DFT results

formula & space group & case & method & remark & result \\
\hline
Al4B6O15 & R3 & holes & r2SCAN + spin-orbit coupling & - & Seebeck coefficient at 600 K (doping 1e+18 per cm³) 775 μV/K; Seebeck coefficient at 600 K (doping 1e+19 per cm³) 577 μV/K; Seebeck coefficient at 600 K (doping 1e+20 per cm³) 378 μV/K; Seebeck coefficient at 600 K (doping 1e+21 per cm³) 176 μV/K \\
alpha-AlF3 & R-3c & electrons & r2SCAN + spin-orbit coupling & - & Seebeck coefficient at 600 K (doping 1e+18 per cm³) -506 μV/K; Seebeck coefficient at 600 K (doping 1e+19 per cm³) -310 μV/K; Seebeck coefficient at 600 K (doping 1e+20 per cm³) -133 μV/K \\
Ca$_2$BiF & P2$_1$/c & holes in the valence band & r2SCAN + spin-orbit coupling & The undoped crystal's own electrons and holes change the coefficient by 10 μV/K or more up to 10¹⁸ per cm³ at 900 K, and the second set's often at heavier doping and lower temperature too. Those values hang on the gap, and on giving electrons and holes the same relaxation time. r2SCAN usually makes a gap too narrow & Seebeck coefficient at 600 K (doping 1e+18 per cm³) 528 μV/K; Seebeck coefficient at 600 K (doping 1e+19 per cm³) 332 μV/K; Seebeck coefficient at 600 K (doping 1e+20 per cm³) 152 μV/K; Seebeck coefficient at 600 K (doping 1e+21 per cm³) 59 μV/K \\
Ag$_2$MgGeS$_4$ & I$\bar{4}$ & conduction-band electrons & r2SCAN + spin-orbit coupling & - & Seebeck coefficient at 600 K (doping 1e+18 per cm³) -398 μV/K; Seebeck coefficient at 600 K (doping 1e+19 per cm³) -209 μV/K; Seebeck coefficient at 600 K (doping 1e+20 per cm³) -75 μV/K \\
PbSbO$_2$Cl & Cmcm & holes in the valence band & r2SCAN + spin-orbit coupling & - & Seebeck coefficient at 600 K (doping 1e+18 per cm³) 686 μV/K; Seebeck coefficient at 600 K (doping 1e+19 per cm³) 488 μV/K; Seebeck coefficient at 600 K (doping 1e+20 per cm³) 291 μV/K; Seebeck coefficient at 600 K (doping 1e+21 per cm³) 116 μV/K \\
PtSnSe4 & C2/m & electrons & r2SCAN + spin-orbit coupling & The undoped crystal's own electrons and holes change the coefficient by 10 μV/K or more up to 10¹⁸ per cm³ at 600 K and up to 10¹⁹ at 900 K, and the second set's often at heavier doping and lower temperature too. Those values hang on the gap, and on giving electrons and holes the same relaxation time. r2SCAN usually makes a gap too narrow. HSE06 gives these bands a gap of 0.99 eV & Seebeck coefficient at 600 K (doping 1e+18 per cm³) -692 μV/K; Seebeck coefficient at 600 K (doping 1e+19 per cm³) -508 μV/K; Seebeck coefficient at 600 K (doping 1e+20 per cm³) -314 μV/K; Seebeck coefficient at 600 K (doping 1e+21 per cm³) -142 μV/K \\
Mg5Pd10Si16 & F-43m & electrons & HSE06 + spin-orbit coupling & - & Seebeck coefficient at 600 K (doping 1e+18 per cm³) -59 μV/K; Seebeck coefficient at 600 K (doping 1e+19 per cm³) -59 μV/K; Seebeck coefficient at 600 K (doping 1e+20 per cm³) -60 μV/K; Seebeck coefficient at 600 K (doping 1e+21 per cm³) -44 μV/K \\
La2GeI2 & R-3m & electrons & r2SCAN + spin-orbit coupling & The undoped crystal's own electrons and holes change the coefficient by 10 μV/K or more up to 10¹⁹ per cm³ at 600 K and up to 10²⁰ at 900 K, and the second set's often at heavier doping and lower temperature too. Those values hang on the gap, and on giving electrons and holes the same relaxation time. r2SCAN usually makes a gap too narrow. HSE06 gives these bands a gap of 0.60 eV & Seebeck coefficient at 600 K (doping 1e+18 per cm³) -366 μV/K; Seebeck coefficient at 600 K (doping 1e+19 per cm³) -436 μV/K; Seebeck coefficient at 600 K (doping 1e+20 per cm³) -253 μV/K; Seebeck coefficient at 600 K (doping 1e+21 per cm³) -72 μV/K \\
Ba$_5$Sn$_3$ & I4/mcm & conduction-band electrons & r2SCAN + spin-orbit coupling & The undoped crystal's own electrons and holes change the coefficient by 10 μV/K or more up to 10²⁰ per cm³ at 300 K, up to 10²¹ at 600 K and up to 10²¹ at 900 K, and the second set's often at heavier doping and lower temperature too. Those values, of which some even have their sign reversed, hang on the overlap, and on giving electrons and holes the same relaxation time. r2SCAN can close a real gap. HSE06 gives these bands no gap & Seebeck coefficient at 600 K (doping 1e+18 per cm³) 36 μV/K; Seebeck coefficient at 600 K (doping 1e+19 per cm³) 35 μV/K; Seebeck coefficient at 600 K (doping 1e+20 per cm³) 24 μV/K; Seebeck coefficient at 600 K (doping 1e+21 per cm³) -52 μV/K \\
Al5P3Se3 & Pmm2 & electrons & r2SCAN + spin-orbit coupling & - & Seebeck coefficient at 600 K (doping 1e+18 per cm³) -519 μV/K; Seebeck coefficient at 600 K (doping 1e+19 per cm³) -326 μV/K; Seebeck coefficient at 600 K (doping 1e+20 per cm³) -163 μV/K; Seebeck coefficient at 600 K (doping 1e+21 per cm³) -56 μV/K \\
orthorhombic bismuth niobate & - & conduction-band electrons & HSE06 + spin-orbit coupling & - & Seebeck coefficient at 600 K (doping 1e+18 per cm³) -732 μV/K; Seebeck coefficient at 600 K (doping 1e+19 per cm³) -534 μV/K; Seebeck coefficient at 600 K (doping 1e+20 per cm³) -337 μV/K; Seebeck coefficient at 600 K (doping 1e+21 per cm³) -150 μV/K \\
dolomite-type MgSn(BO$_3$)$_2$ & - & conduction-band electrons & r2SCAN + spin-orbit coupling & - & Seebeck coefficient at 600 K (doping 1e+18 per cm³) -550 μV/K; Seebeck coefficient at 600 K (doping 1e+19 per cm³) -353 μV/K; Seebeck coefficient at 600 K (doping 1e+20 per cm³) -170 μV/K; Seebeck coefficient at 600 K (doping 1e+21 per cm³) -56 μV/K \\
AlTaS$_4$ & P2/m & holes in the valence band & r2SCAN + spin-orbit coupling & The undoped crystal's own electrons and holes change the coefficient by 10 μV/K or more up to 10¹⁸ per cm³ at 300 K, up to 10²⁰ at 600 K and up to 10²⁰ at 900 K, and the second set's often at heavier doping and lower temperature too. Those values, of which some even have their sign reversed, hang on the gap, and on giving electrons and holes the same relaxation time. r2SCAN usually makes a gap too narrow. HSE06 gives these bands a gap of 0.55 eV & Seebeck coefficient at 600 K (doping 1e+18 per cm³) -108 μV/K; Seebeck coefficient at 600 K (doping 1e+19 per cm³) 7 μV/K; Seebeck coefficient at 600 K (doping 1e+20 per cm³) 234 μV/K; Seebeck coefficient at 600 K (doping 1e+21 per cm³) 113 μV/K \\
pyrite-type GeN$_2$ & Pa$\bar{3}$ & conduction-band electrons & HSE06 + spin-orbit coupling & - & Seebeck coefficient at 600 K (doping 1e+18 per cm³) -682 μV/K; Seebeck coefficient at 600 K (doping 1e+19 per cm³) -484 μV/K; Seebeck coefficient at 600 K (doping 1e+20 per cm³) -289 μV/K; Seebeck coefficient at 600 K (doping 1e+21 per cm³) -120 μV/K \\
LiTbO2 & Pnma & electrons & r2SCAN + spin-orbit coupling & - & Seebeck coefficient at 600 K (doping 1e+18 per cm³) -662 μV/K; Seebeck coefficient at 600 K (doping 1e+19 per cm³) -464 μV/K; Seebeck coefficient at 600 K (doping 1e+20 per cm³) -273 μV/K; Seebeck coefficient at 600 K (doping 1e+21 per cm³) -112 μV/K \\
Al$_2$SiO$_5$ & Pnnm & conduction-band electrons & HSE06 + spin-orbit coupling & - & Seebeck coefficient at 600 K (doping 1e+18 per cm³) -482 μV/K; Seebeck coefficient at 600 K (doping 1e+19 per cm³) -287 μV/K; Seebeck coefficient at 600 K (doping 1e+20 per cm³) -116 μV/K \\